Within r2SCAN+rVV10, Bi₂S₂ICl [Pmm2] is found to have an effective hole mass for density of states calculations of 1.3 m_0, a VB effective density of states at room temperature of 3.7e+19 cm⁻³ and a ΔE(VB1–VB2) of 0.45 eV.

Within r2SCAN, Ca₂Rh₃ZnGe₄ [P4̄m2] is found to have a magnitude of the Zn quadrupole coupling constant of 4.32 MHz and a highest pure quadrupole resonance frequency of zinc of 1.30 MHz.

Within r2SCAN, Ba2IrPd3Sn4 [P-4m2] is found to have a Ba-site V_zz of -1.06 ×10²¹ V/m², an EFG asymmetry parameter η at the Ba site of 0.76, a magnitude of the Ba quadrupole coupling constant of 6.06 MHz and a highest pure quadrupole resonance frequency of barium of 3.31 MHz.

Within r2SCAN+U, GdTi₂O₅ [Pbam] is found to have a computed minimum direct band gap of 0.99 eV.